Simulation summary

Formula  Symmetry  System  Method  Remark  Calculated band-gap energy [eV]  lab value
Hg₆SSe₂Te₃  P3m1, no. 156  -  HSE06  -  0.00  -
Ga₃V₂  C2/m, no. 12  using the V₂Al₃ cell parameters  TASK  -  0.00  -
Sc3Zn4Si2  P-62m  -  HSE12s  -  0.00  -
Ga₃InAs₄  Pmm2, no. 25  -  LDA  -  0.00  In0.25Ga0.75As (alloy, F-43m): band gap = 1.18 eV (film, strained on GaAs, optical measurement)
MnPd7  Fm-3m  -  HSE06  not the ground state  0.00  -
ZnMg₃O₄  C2/m, no. 12  -  DD-r2SCANH  -  6.83  -
CdNaAgSiS₄  I4̄, no. 82  using the AgCuCdSiS₄ cell parameters  mBJ  -  2.79  -
KY2F7  Cmmm  -  HSE06  -  8.65  -